First-principles data

La2HfPt3Ge4 in P-4m2
functional: DFT-r2SCAN
electric field gradient V_zz at Hf: 2.06 ×10²¹ V/m²

monoclinic Cr₂PaMoO₈ in C2
functional: r²SCAN+U
saturation magnetic polarisation J_s: 0.63 T

scheelite-type BaMoO₄ in I4₁/a, vanadium-for-Mo substitution, in the growth that favours it most
functional: r²SCAN with HSE06 band edges
E_f(q = +2, E_F = E_VBM): -0.93 eV
E_f(q = +1, E_F = E_VBM): 0.09 eV
E_f(q = 0, E_F = E_VBM): 1.63 eV
E_f(q = -1, E_F = E_VBM): 3.58 eV

amorphous AlN, Ru on Al's site, mean over sites
functional: DFT-HSE06
remark: this method failed its lab check in oxides; a learned potential made the glass
E(3+/2+) - E_VBM: 0.15 eV
E_CBM - E(3+/2+): 3.37 eV
E(3+/1+) - E_VBM: 0.25 eV
E_CBM - E(3+/1+): 3.26 eV

orthorhombic NaMgIrO₄ in Imma
functional: DFT-r2SCAN
electric field gradient V_zz at Ir: 8.59 ×10²¹ V/m²
EFG asymmetry (Ir): 0.65
magnitude of the Ir quadrupole coupling constant: 169 MHz
maximum iridium nuclear quadrupole resonance (NQR) frequency: 90.5 MHz

Ba3BiO6 in R-3
functional: DFT-r2SCAN
spin wave stiffness parameter D_sw: 733 meV Å²
exchange stiffness coefficient: 1.6 pJ/m

monoclinic RbVP₂S₇ in C2
functional: r²SCAN+rVV10
root-mean-square displacement of rubidium atoms along a at 298 K: 0.172 angstrom
Rb rms displacement from equilibrium along b, ⟨u_b²⟩^(1/2), at 298 K: 0.261 angstrom
rms vibrational amplitude of rubidium in the c direction at 298 K: 0.157 angstrom
root-mean-square displacement of vanadium atoms along a at 298 K: 0.105 angstrom
V rms displacement from equilibrium along b, ⟨u_b²⟩^(1/2), at 298 K: 0.109 angstrom
rms vibrational amplitude of vanadium in the c direction at 298 K: 0.130 angstrom

monoclinic Y₄Au₂O in P2₁/m
functional: DFT-r2SCAN
transport spin polarization P_t: 8 %

tetragonal In₂Sn in I4/mmm
functional: DFT-r2SCAN
energy above hull (E_hull): 91 meV/atom

Zr4AuZn3 in Pmm2, 197Au Mössbauer spectrum
functional: DFT-r2SCAN
electric quadrupole splitting at the gold nucleus: 3.91 mm/s
electric field gradient V_zz at Au: 36.6 ×10²¹ V/m²
EFG asymmetry (Au): 0.21

rhombohedral Ga₂CrVO₆ in R3
functional: r²SCAN+U
rms vibrational amplitude of gallium along a single axis at T = 0 K: 0.036 angstrom
rms vibrational amplitude of chromium along a single axis at T = 0 K: 0.035 angstrom
rms vibrational amplitude of vanadium along a single axis at T = 0 K: 0.036 angstrom
rms vibrational amplitude of oxygen along a single axis at T = 0 K: 0.051 angstrom

triclinic Li₅Ni₃Mn₂O₁₀ in P1̄
functional: r²SCAN+U shifted to the HSE06 gap
coefficient of direct absorption for 589 nm light: 29 per μm